DFT results

PBEsol on HSE06 geometries predicts that Zr on Hf's site next to interstitial Cu in monoclinic HfO2 (P21/c) (charge +2, spin 1/2, about C1 symmetry, nucleus: O with 1 Cu at 1.91 Å, 2 Hf at 2.15 to 2.18 Å and 1 Zr at 2.23 Å, 1.91 Å from the atom with the most spin) has an isotropic ¹⁷O hyperfine constant A_iso of -34.2 MHz, an axial component of the ¹⁷O hyperfine tensor, (A∥ − A_iso)/2 of -18.6 MHz and a Voronoi atomic spin population ρ of 0.112 electrons.
DD-PBE0 on HSE06 geometries predicts that Hf on Al's site next to Zn on Al's site in alpha-Al2O3 (R-3c) (charge -1, spin 1/2, about C1 symmetry, nucleus: O with 2 Al at 1.78 to 1.88 Å, 1 Zn at 1.96 Å and 1 Hf at 2.13 Å, 2.13 Å from the atom with the most spin) has an isotropic ¹⁷O hyperfine constant A_iso of -10.2 MHz, an axial component of the ¹⁷O hyperfine tensor, (A∥ − A_iso)/2 of -3.78 MHz, a CQ(¹⁷O) of 2.47 MHz and a Voronoi atomic spin population ρ of 0.043 electrons.
HSE06 on r2SCAN geometries gives an O atom (bonded to 1 In and 3 Zn; 3.32 Å from the defect) at an O vacancy (charge +2; the missing O was bonded to 2 In and 2 Zn; nearest metals In at 2.1 Å, In at 2.2 Å, Zn at 2.4 Å, Zn at 2.7 Å and Zn at 3.3 Å) in indium zinc oxide (amorphous, 1 In per 1 Zn) (remark: such values missed their lab check; a learned potential made the glass) a C_Q(¹⁷O) of 3.04 MHz.
PBEsol on r2SCAN geometries predicts that Ir migration by the vacancy mechanism in Mo2C (Pbcn) (on Mo's site, paired with a vacancy of Mo, axes a < c < b) (remark: the same calculation in r2SCAN missed its lab check) has a diffusion activation energy at constant vacancy concentration of 2.35 eV.